Calculated properties

formula & case & functional & remark & Arrhenius activation energy E$_a$,des for desorption of the intact molecule, T = 250 °C [eV] & log10 of the attempt frequency for molecular desorption in s⁻¹ at 250 °C & base-10 logarithm of the rate constant for desorption of the intact molecule in s⁻¹ at 150 °C & base-10 logarithm of the rate constant for desorption of the intact molecule in s⁻¹ at 250 °C & base-10 logarithm of the rate constant for desorption of the intact molecule in s⁻¹ at 350 °C \\
\hline
clean Cu(111) & bis(ethylcyclopentadienyl)ruthenium adsorbed on a full inhibitor layer of HCOOH (bound by HCOOH → CHO2* + ½ H2; 6.7 per nm²), less one molecule per cell,, 1.48 nm² cell & transition-state theory on r2SCAN+rVV10 & not checked against measurements; with estimated vibrations & 0.85 & 18.2 & 8.0 & 10.0 & 11.3 \\